First-principles data

SevenNet-l3i5 (machine-learned potential) run on CoGe2Zr2 in C2/m finished: enthalpy of formation = -0.8 eV/atom
r2SCAN+SOC run on AlCuNb in I4mm finished: enthalpy of formation = -0.3 eV/atom